Relaxed structures from a DFT study of interstitial H in amorphous In-Ge oxide (In:Ge = 5:1)

They can include metastable forms and reference structures, such as a clean host or a free molecule. Learned potentials proposed many of the starting structures, and made any amorphous part.

A periodic cell (Ge10HIn50O95, charge -1), relaxed in r2SCAN:
156
Lattice="12.7206 0 0 0 12.7206 0 0 0 12.7206" pbc="T T T"
O 4.027 5.473 0.003
O 6.935 10.512 0.01
O 8.16 7.013 0.246
In 6.056 6.383 0.34
O 9.59 4.538 0.387
O 6.691 4.365 0.598
O 4.721 11.732 0.693
O 11.681 6.862 0.829
O 0.663 9.609 0.837
Ge 9.956 12.162 0.807
In 0.39 11.855 0.899
In 6.794 12.474 0.944
Ge 9.977 2.788 0.961
O 5.833 8.384 0.971
O 0.615 1.242 1.084
In 11.319 8.968 1.137
In 7.954 9.067 1.155
O 1.177 4.503 1.479
O 10.424 0.982 1.567
O 8.374 2.423 1.647
In 9.697 6.196 1.622
O 11.178 11.1 1.74
In 3.037 5.426 1.817
O 4.04 3.505 1.854
O 8.602 11.389 1.868
O 11.287 3.368 1.992
O 3.138 0.686 2.115
Ge 7.444 3.837 2.088
O 5.538 6.189 2.418
O 9.487 8.188 2.353
O 3.802 9.874 2.54
O 2.843 7.366 2.613
In 12.141 1.602 2.698
In 1.745 9.276 2.773
O 8.43 5.038 2.933
In 4.243 11.853 2.909
In 5.019 8.204 2.96
O 0.918 11.338 2.972
O 6.224 12.606 3.016
In 2.9 2.531 3.222
In 12.589 4.592 3.197
O 12.21 8.794 3.155
O 6.329 3.256 3.329
O 7.119 9.181 3.354
O 10.839 6.179 3.538
O 0.897 2.791 3.811
In 11.486 11.025 3.909
In 8.027 11.074 3.855
O 3.158 4.768 3.964
In 5.237 4.96 4.012
H 10.021 12.328 4.11
Ge 11.979 7.381 4.211
O 0.597 6.229 4.271
O 12.15 0.546 4.404
In 6.871 1.486 4.44
In 8.652 8.034 4.358
In 2.623 6.74 4.724
O 9.77 9.867 4.658
In 1.446 12.518 4.703
O 8.721 2.536 4.757
O 11.413 3.788 4.803
In 9.494 4.505 4.838
O 4.801 7.196 4.838
O 1.755 8.65 4.816
O 3.207 11.375 4.832
O 3.032 1.326 4.888
O 7.77 12.489 5.24
O 8.658 6.336 5.572
O 5.523 10.43 5.623
In 9.604 0.816 5.669
O 0.014 11.038 5.659
In 12.661 2.395 5.785
O 11.62 8.01 5.804
O 5.565 1.981 5.96
O 5.748 4.845 5.999
Ge 3.967 10.914 6.308
O 8.011 8.961 6.372
In 0.635 9.192 6.436
O 1.108 0.708 6.622
O 3.03 6.204 6.735
In 3.229 1.452 6.946
In 5.066 6.719 6.859
In 10.117 9.556 6.86
Ge 6.599 9.814 6.894
O 11.138 1.521 6.955
Ge 5.766 3.37 6.983
O 10.057 11.683 6.97
O 2.867 9.749 7.11
O 8.255 1.32 7.277
O 0.375 3.907 7.271
O 9.962 4.577 7.299
In 12.09 12.307 7.335
O 4.122 12.208 7.509
O 5.434 8.729 7.625
In 8.671 6.42 7.744
O 4.217 3.21 7.814
Ge 11.596 4.43 8.044
O 11.955 9.832 7.981
O 7.09 3.735 8.057
In 1.671 5.621 8.117
O 6.857 11.052 8.072
O 1.243 7.947 8.209
O 6.589 6.454 8.302
O 9.971 7.944 8.254
In 9.045 2.78 8.433
In 8.555 12.351 8.4
O 12.327 5.94 8.563
Ge 2.644 8.955 8.708
O 2.343 1.646 8.822
In 11.897 7.934 9.137
O 3.717 7.696 9.282
O 11.002 3.436 9.39
In 5.147 11.926 9.406
O 12.419 12.364 9.438
In 5.871 8.156 9.65
O 9.41 10.851 9.638
O 9.539 1.045 9.718
O 2.59 4.973 9.836
O 2.206 10.227 9.785
In 3.433 3.022 9.89
In 6.729 4.866 9.91
O 8.717 5.847 9.929
In 1.697 0.141 10.137
O 7.015 12.637 10.079
O 7.736 8.72 10.271
O 8.22 3.37 10.412
O 5.405 10.127 10.441
In 11.257 10.845 10.427
O 3.797 0.191 10.601
In 11.367 1.285 10.62
O 5.282 3.546 10.655
O 12.306 9.169 10.819
O 5.676 6.502 10.947
O 11.058 6.658 10.902
In 7.745 10.716 10.866
O 0.557 1.769 11.016
In 10.054 4.452 11.054
In 3.302 6.539 11.118
In 7.875 1.513 11.24
In 9.15 7.596 11.167
O 1.171 7.024 11.564
In 1.529 9.385 11.664
O 12.298 4.515 11.831
O 10.19 2.376 11.986
Ge 12.406 6.247 12.044
O 2.995 2.481 12.053
O 3.363 8.52 12.052
O 1.779 11.76 12.068
O 11.277 12.135 12.137
O 9.751 9.309 12.438
O 8.621 12.589 12.378
In 4.862 9.851 12.526
O 6.199 1.472 12.608
In 0.949 3.033 12.644
In 3.381 0.442 12.704
In 4.946 3.268 12.719

A periodic cell (Ge10HIn50O95, charge -1), relaxed in HSE06:
156
Lattice="12.7206 0 0 0 12.7206 0 0 0 12.7206" pbc="T T T"
In 4.93 3.268 -0.001
O 4.017 5.513 0.024
O 6.956 10.511 0.006
O 8.151 7.018 0.259
O 9.594 4.552 0.384
In 6.047 6.393 0.351
O 6.666 4.375 0.599
O 4.713 11.704 0.684
O 11.665 6.88 0.795
O 0.666 9.616 0.828
Ge 9.948 12.186 0.829
In 0.403 11.854 0.927
In 6.78 12.47 0.939
Ge 9.97 2.803 0.968
O 5.834 8.395 0.974
O 0.602 1.242 1.085
In 11.325 8.975 1.149
In 7.963 9.064 1.159
O 1.157 4.495 1.471
O 10.415 1.002 1.585
O 8.366 2.455 1.638
In 9.707 6.202 1.619
O 11.192 11.121 1.746
O 3.998 3.498 1.832
In 2.998 5.414 1.814
O 8.617 11.383 1.872
O 11.273 3.375 2.004
O 3.146 0.677 2.113
Ge 7.442 3.868 2.078
O 5.631 6.216 2.448
O 9.487 8.176 2.362
O 2.864 7.357 2.611
O 3.812 9.87 2.598
In 12.141 1.621 2.69
In 1.76 9.266 2.776
O 8.457 5.035 2.923
In 4.249 11.849 2.9
In 5.03 8.199 2.964
O 0.941 11.318 2.982
O 6.196 12.651 2.978
O 12.238 8.78 3.134
In 2.896 2.523 3.221
In 12.58 4.592 3.2
O 6.329 3.291 3.314
O 7.147 9.196 3.356
O 10.878 6.174 3.507
O 0.895 2.81 3.805
O 3.18 4.782 3.943
In 11.521 11.045 3.909
In 8.105 11.055 3.858
In 5.245 4.984 4.012
H 10.067 12.328 4.143
O 0.619 6.225 4.246
Ge 12.004 7.374 4.187
O 12.202 0.546 4.37
In 6.875 1.5 4.387
In 8.657 8.034 4.354
O 9.809 9.858 4.643
In 2.634 6.736 4.722
In 1.456 12.52 4.717
O 8.711 2.542 4.77
O 11.408 3.791 4.806
In 9.492 4.497 4.828
O 4.799 7.193 4.844
O 1.763 8.64 4.815
O 2.993 1.367 4.914
O 3.231 11.422 4.855
O 7.786 12.509 5.17
O 8.678 6.339 5.56
In 9.575 0.825 5.691
O 5.52 10.435 5.661
O 0.024 11.044 5.666
In 12.656 2.393 5.774
O 11.643 8.003 5.771
O 5.604 1.984 5.923
O 5.727 4.833 6.003
O 8.021 9.003 6.336
Ge 3.972 10.929 6.325
In 0.635 9.186 6.419
O 1.097 0.708 6.635
O 3.028 6.19 6.733
In 10.129 9.55 6.833
O 11.146 1.489 6.914
In 5.064 6.702 6.859
Ge 6.608 9.81 6.903
In 3.193 1.44 6.97
Ge 5.768 3.348 6.967
O 10.05 11.665 6.997
O 2.888 9.756 7.125
O 8.271 1.302 7.31
O 0.347 3.903 7.269
O 9.947 4.576 7.303
In 12.081 12.302 7.34
O 4.128 12.217 7.525
O 5.475 8.693 7.624
In 8.678 6.405 7.742
O 4.23 3.153 7.804
O 11.956 9.801 7.943
Ge 11.577 4.435 8.043
O 7.068 3.709 8.066
In 1.656 5.63 8.107
O 6.87 11.038 8.085
O 1.249 7.944 8.19
O 9.968 7.934 8.209
O 6.601 6.425 8.294
In 8.565 12.338 8.427
In 9.019 2.779 8.461
O 12.32 5.945 8.54
Ge 2.642 8.943 8.706
O 2.344 1.656 8.854
In 11.882 7.939 9.11
O 3.725 7.7 9.283
O 10.972 3.448 9.38
In 5.137 11.92 9.419
O 12.402 12.35 9.448
In 5.885 8.127 9.642
O 9.522 1.049 9.742
O 9.401 10.866 9.691
O 2.596 4.998 9.813
O 2.203 10.19 9.796
In 3.427 3.054 9.88
In 6.728 4.859 9.913
O 8.717 5.827 9.944
O 7.001 12.617 10.09
In 1.668 0.179 10.168
O 7.747 8.686 10.267
O 8.198 3.35 10.429
O 5.431 10.111 10.434
In 11.245 10.844 10.462
O 3.77 0.141 10.607
In 11.333 1.252 10.662
O 5.255 3.577 10.665
O 12.306 9.175 10.781
In 7.703 10.677 10.84
O 11.056 6.674 10.879
O 0.511 1.776 11.023
O 5.681 6.499 10.953
In 10.049 4.438 11.059
In 3.301 6.552 11.121
In 7.835 1.498 11.243
In 9.146 7.574 11.192
O 1.168 7.029 11.564
In 1.517 9.372 11.658
O 12.301 4.532 11.822
O 10.212 2.401 12.003
O 2.983 2.468 12.037
Ge 12.394 6.262 12.021
O 3.361 8.536 12.043
O 1.754 11.789 12.078
O 11.24 12.141 12.147
O 8.6 12.647 12.436
O 9.761 9.278 12.461
In 4.877 9.838 12.51
O 6.158 1.464 12.598
In 0.938 3.03 12.639
In 3.387 0.43 12.7

A periodic cell (Ge10HIn50O95, charge -1), relaxed in r2SCAN:
156
Lattice="12.7206 0 0 0 12.7206 0 0 0 12.7206" pbc="T T T"
In 0.929 2.912 0.026
O 4.007 5.416 0.026
In 4.984 3.252 0.103
O 8.17 7.075 0.212
O 9.64 4.547 0.376
In 6.037 6.378 0.386
O 4.677 11.7 0.479
O 6.717 4.401 0.7
O 11.78 6.812 0.85
O 0.724 9.598 0.793
Ge 9.938 12.098 0.77
In 6.744 12.348 0.782
In 0.411 11.848 0.893
Ge 9.935 2.776 0.956
O 5.817 8.374 1.005
In 11.376 8.938 1.042
O 0.495 1.184 1.206
In 7.946 9.071 1.179
O 10.309 0.941 1.531
In 9.708 6.225 1.565
O 8.38 2.505 1.741
O 11.253 11.066 1.664
O 1.36 4.092 1.805
O 8.761 11.128 1.768
In 3.129 5.405 1.883
O 11.297 3.3 1.974
O 4.164 3.475 1.998
O 3.155 0.648 2.153
Ge 7.472 3.918 2.217
O 9.581 8.207 2.283
O 5.394 6.159 2.453
O 2.795 7.374 2.583
O 6.331 11.668 2.639
In 1.795 9.284 2.729
O 3.806 9.927 2.675
In 11.92 1.482 2.805
O 8.503 5.153 2.951
In 5.025 8.229 3
O 0.865 11.3 2.974
In 12.543 4.637 3.09
O 12.219 8.754 3.097
In 4.362 11.927 3.07
In 2.83 2.504 3.225
O 7.161 9 3.364
O 6.458 3.396 3.541
O 10.874 6.148 3.545
In 7.935 11.026 3.745
In 11.498 10.785 3.814
O 0.917 1.826 4.027
O 3.055 4.81 3.971
In 5.143 4.921 4.111
Ge 12.024 7.38 4.203
O 11.332 0.163 4.27
O 0.595 6.196 4.26
In 8.712 8.01 4.344
O 5.257 0.655 4.438
O 9.726 9.938 4.612
In 1.25 12.489 4.65
O 8.135 0.022 4.746
O 11.649 3.661 4.695
In 2.604 6.771 4.716
H 4.516 1.233 4.789
O 1.677 8.652 4.779
O 8.934 2.704 4.876
In 9.695 4.596 4.862
O 4.769 7.205 4.865
O 3.117 11.632 4.912
In 6.972 1.761 4.954
O 3.378 2.166 5.215
In 9.795 0.888 5.61
O 8.748 6.365 5.602
O 5.46 10.472 5.604
O 12.691 11.034 5.631
O 11.586 8.046 5.755
In 0.09 2.427 5.951
O 5.476 4.804 6.149
O 7.985 9.01 6.338
Ge 3.924 11.012 6.301
In 0.629 9.21 6.428
O 1.134 0.613 6.592
O 2.956 6.282 6.737
Ge 5.998 3.24 6.899
In 5.001 6.726 6.899
In 10.05 9.58 6.881
Ge 6.55 9.829 6.867
O 10.024 11.708 6.92
O 11.261 1.509 7.009
In 3.133 1.468 7.087
O 2.849 9.793 7.066
O 8.264 1.333 7.169
O 10.099 4.607 7.248
O 0.431 3.966 7.33
In 12.062 12.207 7.391
O 4.096 12.258 7.541
O 5.396 8.759 7.615
In 8.636 6.372 7.756
O 11.922 9.851 7.925
O 4.668 2.699 7.994
O 7.288 3.953 7.967
O 6.843 11.112 7.994
Ge 11.649 4.466 8.116
In 1.727 5.648 8.189
O 9.978 7.915 8.239
O 1.238 8.006 8.194
O 6.551 6.494 8.322
In 8.547 12.385 8.343
In 9.058 2.809 8.388
O 12.397 5.953 8.665
Ge 2.672 8.98 8.668
O 2.145 1.82 8.858
In 11.909 7.951 9.099
O 3.701 7.677 9.239
O 11.001 3.461 9.416
In 5.099 11.994 9.416
O 12.365 12.296 9.484
In 5.845 8.142 9.634
O 9.399 10.864 9.556
O 9.508 1.078 9.651
O 2.769 4.912 9.784
O 2.304 10.259 9.764
In 6.708 4.864 9.89
O 8.709 5.845 9.918
In 3.554 2.889 9.954
O 6.993 12.664 10.037
In 1.621 0.19 10.136
O 7.747 8.694 10.137
O 8.198 3.367 10.394
O 5.404 10.154 10.368
O 3.747 0.388 10.512
In 11.304 1.212 10.644
In 11.14 10.724 10.565
O 12.398 9.15 10.744
In 7.68 10.686 10.708
O 5.333 3.549 10.761
O 11.052 6.566 10.938
O 5.667 6.512 10.982
O 0.478 1.707 11.107
In 10.01 4.445 11.051
In 3.338 6.483 11.112
In 9.149 7.601 11.102
In 7.856 1.522 11.235
O 1.203 6.984 11.507
In 1.588 9.395 11.614
O 10.12 2.362 11.975
O 12.427 4.471 11.953
Ge 12.449 6.21 12.021
O 3.393 8.476 12.005
O 1.77 11.778 12.031
O 11.226 12.146 12.108
O 2.993 2.472 12.152
O 9.948 9.313 12.207
O 8.583 12.561 12.351
In 4.887 9.799 12.48
O 6.21 1.46 12.623
O 6.979 10.388 12.594
In 3.358 0.436 12.715

A periodic cell (Ge10HIn50O95, charge -1), relaxed in HSE06:
156
Lattice="12.7206 0 0 0 12.7206 0 0 0 12.7206" pbc="T T T"
In 0.941 2.901 0.035
O 3.993 5.44 0.035
In 4.97 3.252 0.093
O 8.169 7.082 0.223
O 9.664 4.556 0.388
In 6.028 6.38 0.385
O 4.675 11.668 0.433
O 6.697 4.406 0.702
In 6.708 12.342 0.739
O 11.764 6.836 0.837
O 0.73 9.6 0.793
Ge 9.928 12.111 0.788
In 0.431 11.84 0.919
Ge 9.944 2.785 0.968
O 5.816 8.377 1
In 11.376 8.946 1.065
O 0.489 1.176 1.21
In 7.939 9.068 1.185
O 10.306 0.947 1.539
In 9.711 6.229 1.572
O 8.377 2.522 1.718
O 11.27 11.081 1.668
O 1.362 4.069 1.837
O 8.79 11.09 1.764
In 3.123 5.392 1.891
O 11.281 3.286 2.02
O 4.135 3.463 1.972
O 3.181 0.633 2.138
Ge 7.472 3.925 2.205
O 9.571 8.199 2.291
O 5.415 6.17 2.454
O 2.814 7.374 2.581
O 6.345 11.72 2.613
In 1.814 9.284 2.735
O 3.818 9.934 2.714
In 11.921 1.461 2.802
O 8.509 5.145 2.942
In 5.019 8.223 2.991
O 0.882 11.302 2.99
In 12.547 4.616 3.111
O 12.228 8.76 3.096
In 4.379 11.931 3.084
In 2.837 2.482 3.218
O 7.164 9.034 3.356
O 6.455 3.408 3.523
O 10.896 6.138 3.527
In 7.944 11.06 3.715
In 11.513 10.799 3.815
O 0.903 1.816 4.032
O 3.091 4.819 3.97
In 5.164 4.941 4.107
O 0.615 6.208 4.218
Ge 12.032 7.374 4.18
O 11.299 0.162 4.258
In 8.702 8.043 4.342
O 5.262 0.673 4.423
O 9.742 9.951 4.6
O 11.656 3.698 4.736
In 2.616 6.767 4.711
In 1.269 12.496 4.667
O 8.124 0.026 4.761
H 4.516 1.229 4.786
O 1.707 8.651 4.775
In 6.971 1.777 4.945
O 8.932 2.712 4.888
In 9.69 4.603 4.86
O 4.776 7.203 4.861
O 3.131 11.646 4.934
O 3.346 2.122 5.204
In 9.784 0.89 5.618
O 8.768 6.391 5.586
O 5.469 10.493 5.643
O 12.703 11.053 5.627
O 11.615 8.046 5.725
In 0.077 2.424 5.957
O 5.51 4.804 6.135
O 7.997 9.04 6.319
Ge 3.932 11.024 6.321
In 0.642 9.219 6.396
O 1.134 0.623 6.601
O 2.966 6.258 6.73
In 10.066 9.589 6.841
Ge 5.991 3.234 6.898
In 5.009 6.711 6.884
Ge 6.565 9.832 6.877
O 10.027 11.7 6.944
O 11.269 1.479 6.988
In 3.128 1.466 7.093
O 2.87 9.807 7.087
O 8.296 1.331 7.198
O 10.079 4.634 7.25
O 0.4 3.966 7.342
In 12.062 12.203 7.402
O 5.434 8.729 7.602
O 4.112 12.268 7.555
In 8.652 6.394 7.752
O 11.937 9.844 7.872
O 4.636 2.723 7.969
O 7.253 3.906 8.004
O 6.87 11.09 8.021
Ge 11.623 4.49 8.114
In 1.714 5.649 8.167
O 9.988 7.931 8.202
O 1.25 8.004 8.156
O 6.567 6.471 8.302
In 9.038 2.812 8.421
In 8.561 12.385 8.362
O 12.389 5.974 8.64
Ge 2.672 8.964 8.666
O 2.163 1.825 8.872
In 11.916 7.975 9.041
O 3.712 7.673 9.231
O 10.964 3.494 9.405
In 5.086 11.987 9.436
O 12.355 12.287 9.496
In 5.859 8.108 9.613
O 9.393 10.886 9.601
O 9.491 1.087 9.682
O 2.743 4.94 9.774
O 2.293 10.207 9.785
In 3.535 2.935 9.938
In 6.71 4.86 9.892
O 8.701 5.839 9.914
O 7.757 8.654 10.136
O 6.977 12.645 10.052
In 1.592 0.225 10.161
O 5.416 10.127 10.345
O 8.181 3.361 10.429
O 3.715 0.338 10.513
In 11.113 10.695 10.616
In 11.279 1.175 10.685
O 12.391 9.142 10.692
In 7.643 10.645 10.664
O 5.297 3.582 10.756
O 5.669 6.507 10.98
O 11.035 6.517 10.95
O 0.441 1.719 11.114
In 9.991 4.44 11.06
In 3.329 6.489 11.113
In 9.155 7.58 11.123
In 7.834 1.509 11.239
O 1.191 6.996 11.518
In 1.567 9.354 11.613
O 10.152 2.386 11.992
O 12.481 4.482 11.997
Ge 12.44 6.212 12.027
O 3.39 8.475 11.996
O 1.747 11.802 12.042
O 2.986 2.452 12.134
O 11.184 12.139 12.115
O 9.989 9.285 12.201
In 4.9 9.775 12.446
O 8.559 12.61 12.411
O 6.171 1.459 12.598
O 7 10.377 12.572
In 3.363 0.415 12.7

A periodic cell (Ge10In50O95), relaxed in r2SCAN:
155
Lattice="12.7206 0 0 0 12.7206 0 0 0 12.7206" pbc="T T T"
In 0.964 2.904 0.007
In 5.012 3.243 0.019
O 8.165 7.02 0.221
O 9.65 4.539 0.364
In 6.057 6.367 0.355
O 4.699 11.674 0.596
O 6.73 4.378 0.659
O 0.719 9.6 0.796
Ge 9.963 12.107 0.751
In 6.785 12.379 0.845
Ge 9.966 2.767 0.928
O 11.792 6.8 0.857
In 0.404 11.87 0.864
O 5.838 8.363 0.988
In 11.376 8.93 1.033
In 7.995 9.061 1.144
O 0.505 1.204 1.225
O 10.368 0.948 1.502
In 9.703 6.208 1.572
O 11.228 11.056 1.648
O 8.399 2.465 1.691
O 1.406 4.078 1.794
O 8.704 11.238 1.79
O 11.341 3.317 1.908
O 4.204 3.466 1.91
In 3.18 5.388 1.859
O 3.124 0.635 2.092
Ge 7.481 3.873 2.168
O 9.554 8.175 2.334
O 5.392 6.145 2.422
O 2.79 7.331 2.586
In 1.781 9.255 2.723
O 3.802 9.895 2.658
In 11.951 1.547 2.835
O 6.322 12.133 2.829
O 8.5 5.1 2.93
In 12.556 4.661 3.037
In 5.033 8.213 2.973
O 0.85 11.295 2.952
In 4.301 11.905 2.995
In 2.858 2.498 3.082
O 12.212 8.746 3.092
O 7.134 9.098 3.342
O 6.441 3.353 3.479
O 10.897 6.119 3.537
In 7.889 11.088 3.747
In 11.496 10.806 3.802
O 1.051 1.866 4.042
O 3.107 4.71 3.981
In 5.201 4.936 4.094
Ge 12.03 7.373 4.206
O 11.361 0.202 4.275
O 0.594 6.168 4.283
In 8.688 8.068 4.342
O 4.915 0.877 4.556
O 11.646 3.572 4.588
O 9.721 9.993 4.606
In 1.277 12.488 4.601
In 2.611 6.726 4.699
O 8.91 2.694 4.842
In 9.689 4.585 4.821
O 4.779 7.19 4.839
O 1.669 8.617 4.77
O 8.048 0.005 4.896
In 6.917 1.761 4.91
O 3.113 11.563 4.87
O 3.815 1.771 4.979
In 9.778 0.912 5.613
O 8.749 6.377 5.558
O 5.479 10.469 5.556
O 0.006 11.053 5.63
O 11.588 8.063 5.748
In 0.101 2.455 5.926
O 5.519 4.825 6.124
O 7.998 9.012 6.328
Ge 3.928 10.955 6.261
In 0.634 9.207 6.424
O 1.247 0.684 6.511
O 2.975 6.263 6.718
Ge 6.564 9.845 6.838
Ge 6.042 3.262 6.865
In 5.011 6.746 6.886
In 10.065 9.601 6.877
O 10.052 11.726 6.912
In 3.241 1.372 7.046
O 11.306 1.505 6.973
O 2.839 9.773 7.056
O 8.295 1.359 7.198
O 10.111 4.609 7.205
O 0.432 3.999 7.293
In 12.096 12.24 7.328
O 4.133 12.196 7.507
O 5.4 8.79 7.593
In 8.652 6.389 7.712
O 4.646 2.726 7.888
O 7.296 3.968 7.954
O 11.938 9.874 7.954
O 6.856 11.132 7.955
Ge 11.65 4.483 8.092
In 1.72 5.69 8.178
O 9.987 7.927 8.213
O 1.23 7.996 8.194
O 6.574 6.529 8.295
In 8.571 12.385 8.342
In 9.068 2.826 8.405
O 12.388 5.961 8.665
Ge 2.665 8.976 8.668
O 2.216 1.779 8.805
In 11.893 7.949 9.12
O 3.717 7.688 9.221
O 11.009 3.475 9.396
In 5.178 11.947 9.385
O 12.443 12.363 9.404
O 9.445 10.857 9.546
O 9.554 1.075 9.646
In 5.881 8.175 9.619
O 2.763 4.935 9.762
O 2.239 10.24 9.759
In 3.546 2.933 9.892
In 6.726 4.892 9.865
O 8.723 5.855 9.886
O 7.053 12.637 10.03
In 1.688 0.184 10.123
O 7.768 8.736 10.187
O 8.204 3.373 10.385
O 5.41 10.139 10.385
In 11.278 10.829 10.381
O 3.807 0.313 10.486
In 11.348 1.256 10.624
O 5.342 3.549 10.681
O 12.32 9.148 10.802
In 7.8 10.719 10.81
O 5.687 6.526 10.95
O 11.05 6.565 10.948
In 10.011 4.457 11.039
O 0.529 1.707 11.081
In 3.354 6.505 11.092
In 9.14 7.586 11.123
In 7.892 1.513 11.217
O 1.197 7.004 11.48
In 1.567 9.367 11.62
O 10.132 2.364 11.945
O 12.464 4.471 11.941
Ge 12.458 6.207 12.02
O 3.392 8.483 12.008
O 1.795 11.782 12.026
O 3.025 2.445 12.093
O 11.271 12.127 12.068
O 8.62 12.532 12.311
O 9.801 9.261 12.364
In 4.898 9.8 12.475
O 6.219 1.43 12.575
O 6.964 10.431 12.648
In 3.431 0.408 12.659
O 4.027 5.416 12.706
